{"formula": "amorphous Sb23Ge7Se46Te24", "xc": "r²SCAN+rVV10", "remark": "a learned potential made the glass", "dens. [g cm⁻³]": 5.23}